RbMoO3(IO3) (Pna21): theory against experiment

Band gap. Calculations give 2.83 eV with DFT (r2SCAN) and 3.75 eV with hybrid DFT (HSE06). In the lab it is 3.1 eV (approximate).